DFT results

Calculations on MnPdSb4 [#10] with r2SCAN meta-GGA yield a mass density of 7.45 g/cm3, a signed distance to the hull of all other phases (positive above) of 29 meV per atom, an atomisation energy per atom of 3.14 eV per atom and a density of states at the Fermi energy of 0.35 per eV per atom.

Calculations on the (001) face of Ba4Ge3Bi [#38] with r2SCAN meta-GGA (remark: on the first side of (001), N next to Ba, H to Ba and Ge) yield a r2SCAN E_act for surface dissociation of NH3 (gas-phase initial state) of 0.19 eV, a r2SCAN NH3* dissociation barrier of 0.79 eV, an ETS for NH3 dissociation in r2SCAN of 0.19 eV and a r2SCAN dissociative adsorption energy of NH3 (adjacent fragments) of -0.99 eV.

With r2SCAN+D4, we obtain for Hf2TiS6 [#164] a mass density of 5.07 g/cm3 and a signed distance to the hull of all other phases (positive above) of 20 meV per atom.

Calculations on NaSc6RuI12 [R-3] with r2SCAN+rVV10 yield a net spin moment of 0.00 Bohr magnetons per atom.

Calculations on Nb3C2O2 [#164] with r2SCAN meta-GGA (remark: the magnetic order is undecided) yield a net spin moment of 0.09 Bohr magnetons per atom.

With r2SCAN, Reuss's bound at 300 K, we obtain for Mg5Zn3O8 [#123] a Reuss bulk modulus KR at room temperature (r2SCAN) of 166.8 GPa.

With r2SCAN meta-GGA, we obtain for KSc2ThTe2 [#123] a formation enthalpy of -0.94 eV per atom.

With r2SCAN+rVV10, we obtain for Li2HoYTe4 [#10] (remark: 4f moments left out) a net spin moment of 0.00 Bohr magnetons per atom.